We ran r²SCAN+rVV10//rev-vdW-DF2 on the reaction AlH(CH3)2* → Al(CH3)2* + H* on Al-terminated θ-CuAl2(001) precovered with 2.2 Me-amd per nm² (1.83 nm² cell, Me-amd: N,N'-dimethylacetamidinate) (remark: this method puts whole depositions too far uphill; the layer has a lower arrangement that the search missed) and found that its ΔE of reaction with adsorbates at infinite separation is 0.61 eV.
We ran rev-vdW-DF2 on the reaction cyclo[CH(O)CHCHCHCH]* → cyclo[CCHCH(O)CHCH]* + H* on Ir(100) (remark: not checked against measurements) and found that its ΔE of reaction with adsorbates at infinite separation is 0.30 eV.